Relaxed structures from a DFT study of F at the Σ5 (001) twist grain boundary in fcc Cu

They can include metastable forms and reference structures, such as a clean host or a free molecule. Learned potentials proposed many of the starting structures, and made any amorphous part.

A slab (Cu150F), relaxed in r2SCAN with the first 20 atoms held:
151
Lattice="5.6536 5.6536 0 -5.6536 5.6536 0 0 0 38.16" pbc="T T F"
Cu 0.785 1.468 17.111
Cu -1.386 2.646 17.111
Cu 1.963 3.638 17.111
Cu -0.207 4.817 17.111
Cu 0.785 7.121 17.111
Cu -1.386 8.3 17.111
Cu 1.963 9.292 17.111
Cu -0.207 10.47 17.111
Cu -2.538 5.969 17.332
Cu 3.116 5.969 17.332
Cu 0.289 3.142 19.046
Cu 0.289 8.796 19.046
Cu -3.035 4.294 19.266
Cu 2.619 4.294 19.266
Cu -0.863 5.473 19.266
Cu 4.791 5.473 19.266
Cu -4.213 6.466 19.266
Cu 1.441 6.465 19.266
Cu -2.042 7.644 19.266
Cu 3.612 7.644 19.266
Cu 0.86 1.445 6.487
Cu -1.402 2.576 6.487
Cu -3.663 3.707 6.487
Cu 1.99 3.707 6.487
Cu -0.272 4.838 6.487
Cu -2.533 5.968 6.487
Cu 3.121 5.968 6.487
Cu 0.86 7.099 6.487
Cu -1.402 8.229 6.487
Cu -0.272 10.491 6.487
Cu -0.837 0.88 8.219
Cu 0.294 3.142 8.218
Cu -1.967 4.272 8.218
Cu 3.686 4.272 8.219
Cu -4.229 5.403 8.219
Cu 1.424 5.403 8.219
Cu -0.837 6.534 8.219
Cu -3.099 7.665 8.219
Cu 2.555 7.665 8.219
Cu 0.294 8.795 8.218
Cu 0.858 1.446 10.012
Cu -1.402 2.577 10.012
Cu -3.665 3.706 10.012
Cu 1.988 3.706 10.012
Cu -0.271 4.837 10.012
Cu -2.534 5.968 10.01
Cu 3.12 5.968 10.011
Cu 0.858 7.1 10.012
Cu -1.402 8.231 10.012
Cu -0.271 10.491 10.012
Cu -0.839 0.882 11.796
Cu 0.292 3.142 11.806
Cu -1.968 4.273 11.796
Cu 3.686 4.273 11.796
Cu -4.231 5.402 11.796
Cu 1.423 5.402 11.796
Cu -0.839 6.535 11.796
Cu -3.102 7.664 11.796
Cu 2.552 7.664 11.796
Cu 0.292 8.795 11.806
Cu 0.857 1.438 13.582
Cu -1.413 2.576 13.582
Cu -3.658 3.708 13.582
Cu 1.995 3.708 13.582
Cu -0.275 4.846 13.582
Cu -2.536 5.968 13.572
Cu 3.118 5.969 13.572
Cu 0.857 7.091 13.582
Cu -1.413 8.23 13.582
Cu -0.274 10.5 13.582
Cu 0.29 3.142 15.317
Cu 0.29 8.796 15.317
Cu -0.866 0.871 15.38
Cu -1.981 4.298 15.382
Cu 3.673 4.298 15.38
Cu -4.208 5.413 15.381
Cu 1.446 5.413 15.38
Cu -0.866 6.525 15.381
Cu -3.093 7.64 15.38
Cu 2.561 7.639 15.381
Cu -0.269 1.472 21.001
Cu 1.959 2.587 21.002
Cu -1.384 3.699 21.002
Cu -4.81 4.814 21.002
Cu 0.842 4.814 21.002
Cu -0.268 7.125 21
Cu 1.959 8.242 21.001
Cu -1.384 9.352 21.002
Cu -2.539 5.97 21.065
Cu 3.114 5.97 21.064
Cu -1.976 2.021 22.803
Cu 0.286 3.143 22.814
Cu -3.107 4.267 22.806
Cu 2.547 4.267 22.802
Cu -0.837 5.404 22.806
Cu 4.817 5.405 22.802
Cu -4.246 6.537 22.804
Cu 1.409 6.537 22.802
Cu -1.974 7.675 22.803
Cu 0.286 8.797 22.813
Cu -0.283 1.448 24.596
Cu 1.982 2.578 24.595
Cu -1.411 3.709 24.595
Cu -4.802 4.84 24.595
Cu 0.852 4.841 24.594
Cu -2.542 5.973 24.585
Cu 3.112 5.971 24.583
Cu -0.281 7.101 24.597
Cu 1.98 8.232 24.596
Cu -1.411 9.365 24.593
Cu -1.983 2.012 26.383
Cu 0.285 3.145 26.382
Cu -3.106 4.278 26.382
Cu 2.547 4.277 26.381
Cu -0.849 5.406 26.382
Cu 4.806 5.408 26.381
Cu -4.239 6.536 26.381
Cu 1.416 6.537 26.38
Cu -1.976 7.668 26.383
Cu 0.283 8.798 26.382
Cu -0.287 1.447 28.172
Cu 1.984 2.582 28.172
Cu -1.416 3.701 28.173
Cu -4.809 4.84 28.17
Cu 0.853 4.844 28.17
Cu -2.54 5.982 28.174
Cu 3.11 5.969 28.174
Cu -0.274 7.104 28.176
Cu 1.97 8.233 28.177
Cu -1.414 9.369 28.174
Cu -1.992 1.992 29.987
Cu 0.281 3.149 29.955
Cu -3.107 4.276 29.95
Cu 2.556 4.279 29.988
Cu -0.851 5.408 29.951
Cu 4.792 5.405 29.989
Cu -4.239 6.536 29.955
Cu 1.434 6.526 29.985
Cu -1.966 7.692 29.986
Cu 0.261 8.813 29.985
Cu -0.265 1.479 31.687
Cu 1.96 2.552 31.687
Cu -1.433 3.708 31.694
Cu 0.8 4.819 31.689
Cu -4.76 4.866 31.688
Cu -2.526 5.976 31.693
Cu -0.263 7.077 31.695
Cu 1.958 8.262 31.695
Cu 3.066 6.038 31.808
Cu -1.369 9.302 31.807
F 3.652 4.83 33.221

A slab (Cu149F), relaxed in r2SCAN with the first 20 atoms held:
150
Lattice="5.6536 5.6536 0 -5.6536 5.6536 0 0 0 38.16" pbc="T T F"
Cu 0.785 1.468 17.111
Cu -1.386 2.646 17.111
Cu 1.963 3.638 17.111
Cu -0.207 4.817 17.111
Cu 0.785 7.121 17.111
Cu -1.386 8.3 17.111
Cu 1.963 9.292 17.111
Cu -0.207 10.47 17.111
Cu -2.538 5.969 17.332
Cu 3.116 5.969 17.332
Cu 0.289 3.142 19.046
Cu 0.289 8.796 19.046
Cu -3.035 4.294 19.266
Cu 2.619 4.294 19.266
Cu -0.863 5.473 19.266
Cu 4.791 5.473 19.266
Cu -4.213 6.466 19.266
Cu 1.441 6.465 19.266
Cu -2.042 7.644 19.266
Cu 3.612 7.644 19.266
F -3.184 7.842 5.329
Cu 0.89 1.408 6.444
Cu -1.43 8.175 6.446
Cu -1.393 2.592 6.516
Cu -3.666 3.685 6.518
Cu 1.957 3.807 6.457
Cu -0.306 4.864 6.528
Cu 3.136 6.009 6.508
Cu 0.856 7.091 6.507
Cu -0.279 10.473 6.509
Cu -0.79 0.882 8.196
Cu 0.305 3.143 8.211
Cu -1.983 4.301 8.215
Cu 3.664 4.255 8.214
Cu -4.206 5.409 8.209
Cu 1.419 5.406 8.213
Cu -0.879 6.541 8.225
Cu 2.565 7.68 8.237
Cu 0.254 8.778 8.191
Cu -3.11 7.66 8.281
Cu 0.849 1.445 10.02
Cu -1.397 2.581 10.013
Cu -3.682 3.707 10.002
Cu 1.976 3.72 10.023
Cu -0.279 4.842 10.011
Cu -2.539 5.962 10.014
Cu 3.133 5.975 9.994
Cu 0.858 7.099 10.008
Cu -1.403 8.236 10.023
Cu -0.277 10.484 10.009
Cu -0.841 0.88 11.796
Cu 0.288 3.146 11.81
Cu -1.975 4.271 11.793
Cu 3.681 4.277 11.797
Cu -4.235 5.402 11.797
Cu 1.424 5.409 11.792
Cu -0.842 6.536 11.797
Cu -3.105 7.666 11.798
Cu 2.552 7.667 11.795
Cu 0.291 8.793 11.807
Cu 0.855 1.44 13.584
Cu -1.415 2.577 13.583
Cu -3.661 3.709 13.582
Cu 1.993 3.709 13.584
Cu -0.276 4.847 13.578
Cu -2.538 5.969 13.573
Cu 3.116 5.971 13.572
Cu 0.855 7.092 13.582
Cu -1.416 8.231 13.584
Cu -0.277 10.498 13.581
Cu 0.289 3.143 15.318
Cu 0.289 8.796 15.317
Cu -0.866 0.871 15.379
Cu -1.981 4.298 15.378
Cu 3.671 4.299 15.38
Cu -4.209 5.413 15.38
Cu 1.443 5.414 15.379
Cu -0.867 6.525 15.38
Cu -3.094 7.64 15.38
Cu 2.56 7.641 15.379
Cu -0.267 1.471 21
Cu 1.96 2.587 21.002
Cu -1.383 3.699 21.001
Cu -4.809 4.814 21.001
Cu 0.844 4.813 21.001
Cu -0.267 7.125 21.001
Cu 1.96 8.24 21.001
Cu -1.383 9.352 21.002
Cu -2.538 5.969 21.064
Cu 3.115 5.969 21.064
Cu -1.972 2.02 22.802
Cu 0.289 3.142 22.813
Cu -3.104 4.266 22.803
Cu 2.549 4.266 22.803
Cu -0.834 5.404 22.802
Cu 4.82 5.403 22.803
Cu -4.242 6.535 22.803
Cu 1.411 6.536 22.803
Cu -1.972 7.673 22.803
Cu 0.289 8.796 22.813
Cu -0.278 1.447 24.594
Cu 1.984 2.576 24.594
Cu -1.407 3.71 24.593
Cu -4.798 4.839 24.594
Cu 0.855 4.839 24.594
Cu -2.538 5.97 24.584
Cu 3.115 5.97 24.584
Cu -0.278 7.1 24.594
Cu 1.985 8.23 24.594
Cu -1.407 9.363 24.594
Cu -1.974 2.011 26.38
Cu 0.289 3.143 26.381
Cu -3.102 4.275 26.38
Cu 2.551 4.274 26.38
Cu -0.843 5.405 26.38
Cu 4.811 5.405 26.38
Cu -4.234 6.534 26.38
Cu 1.42 6.534 26.38
Cu -1.974 7.665 26.38
Cu 0.289 8.796 26.381
Cu -0.277 1.447 28.172
Cu 1.985 2.577 28.172
Cu -1.407 3.709 28.172
Cu -4.8 4.839 28.172
Cu 0.854 4.839 28.172
Cu -2.538 5.97 28.173
Cu 3.115 5.97 28.173
Cu -0.277 7.1 28.172
Cu 1.985 8.231 28.172
Cu -1.408 9.362 28.172
Cu -1.972 2.013 29.97
Cu 0.289 3.143 29.97
Cu -3.104 4.274 29.97
Cu 2.55 4.273 29.97
Cu -0.842 5.404 29.971
Cu 4.812 5.404 29.97
Cu -4.235 6.536 29.971
Cu 1.419 6.536 29.97
Cu -1.972 7.666 29.971
Cu 0.288 8.797 29.97
Cu -0.276 1.447 31.705
Cu 1.985 2.578 31.705
Cu -1.407 3.708 31.705
Cu -4.8 4.839 31.705
Cu 0.854 4.839 31.705
Cu -2.538 5.97 31.705
Cu 3.115 5.97 31.704
Cu -0.276 7.101 31.705
Cu 1.985 8.232 31.705
Cu -1.407 9.362 31.705
